Computed values

OFR2 gives LiTi3Co8Si4 (space group Pm-3m) a magnetic moment of 0.31 μB per atom.